First-principles data

SnBrCl [#62] by PBE -> ρ 3.51 g/cm³, E_compound − E_competing phases 2 meV per atom, E_coh per atom 2.91 eV/atom